Simulation summary

MS2 predicts that zirconium vanadium carbide (ZrVC2) [P4/mmm, no. 123] (keeping the TiVC2 lattice) has a near-Fermi-level density of states (DOS, window half-width ≈ 0.2 eV) of 0.357 states/eV per atom and an average v_F of 4.924 10⁵ m/s.